CdZn4Te4S in Imm2, cadmium monovacancy / r²SCAN+rVV10 with HSE06 band edges (remark: further charges may be stable) / transition level above valence band (-1/-2): 0.71 eV / transition level below conduction band (-1/-2): 1.30 eV
wolframite-type MgMoO4 in P2/c, oxygen self-interstitial / r²SCAN with HSE06 band edges / unpaired electrons (charge +2): 0.00 / unpaired electrons (charge +1): 1 / unpaired electrons (charge 0): 0.00 / unpaired electrons (charge -2): 0.00